Computed values

GGA-PBEsol predicts that ordered Zn2Ta0.5Nb0.5N3 (space group Cm, no. 8) has a compression modulus of 156 GPa.
PET-OMAD-S (machine-learned potential) gives ordered Ga0.5Al0.5Sb (space group P-4m2, no. 115) a compression modulus of 48 GPa.
HSE predicts that Al2Ga3N3O3 (space group Pmm2, no. 25) has a compression modulus of 127 GPa.
MACE-MPA-0 (machine-learned potential) predicts that Zr4C3O (space group Pm-3m, no. 221) has a compression modulus of 261 GPa.